Computed values

r2SCAN meta-GGA predicts that tetragonal NaBaSF (P4/nmm, no. 129) (+1.2% uniaxial deformation along [001]) (remark: without LO-TO splitting) has a highest-frequency Γ mode without LO–TO splitting of 321 cm-1. r2SCAN meta-GGA predicts that hexagonal FrLuS₂ (P6₃/mmc, no. 194) has a theoretical minimum direct band gap of 2.840 eV. BEEF-vdW predicts that monoclinic ReMo₂S₅Te (Cm, no. 8) has an E_form of -0.59 eV atom⁻¹. HSE06 hybrid DFT gives hexagonal ScNiAl (P6̄2m, no. 189) a theoretical band gap Eg of 0.00 eV.